{"compound": "tetragonal Cs2Ba2PAs", "space_group": "P4mm", "method": "HSE06", "calculated minimum direct energy gap [eV]": 1.494, "VRH shear modulus G [GPa]": 5.10, "E_VRH [GPa]": 13.79, "elastic constant C11 [GPa]": 28.44, "elastic constant C12 [GPa]": 4.33, "elastic constant C13 [GPa]": 11.76}